Bi2Sb2Te3 (R-3m) was studied in r2SCAN+rVV10, Reuss's bound at 300 K, where its Reuss bulk modulus K_R at 300 K (r2SCAN) equals 29.3 GPa. Zn2SeS (P-4m2) was studied in r2SCAN, Reuss's bound at 300 K, where its Reuss bulk modulus K_R at 300 K (r2SCAN) equals 69.3 GPa.